Q: What does r2SCAN meta-GGA give for CaPt4Si12 [Im-3]?
A: The free-carrier plasma energy without interband screening is 4.02 eV, the lowest plasmon energy is 18.38 eV, the localized surface plasmon resonance quality factor −ε1/ε2 at 633 nm is 0.36, the αs (opaque sample) is 37 %, the visible transmittance T_vis at a film thickness of 10 nm is 36 % and the mean ε2 over 800–2500 nm (interband only, no Drude term) is 52.

Task: estimate the r2SCAN+U result for CsCaNpCl6 [P-31c, #163].
Answer: E_above_hull 49 meV per atom and ρ 3.02 g/cc

Task: estimate the r2SCAN meta-GGA result for LaY3Ni2 [C2/m, #12].
Answer: N(EF) 0.90 per eV per atom

Task: estimate the r2SCAN+rVV10 shifted to the HSE06 gap result for C15H11NO [P-1].
Answer: absorption threshold for vertical transitions at α = 1 μm⁻¹ 3.53 eV, computed E_onset − Eg 0.20 eV, absorption threshold for vertical transitions at α = 10 μm⁻¹ 3.55 eV, direct optical absorption coefficient α at λ = 589 nm 0.00 per μm and ideal solar cell efficiency η (thickness L = 0.5 μm, direct absorption) 1.1 %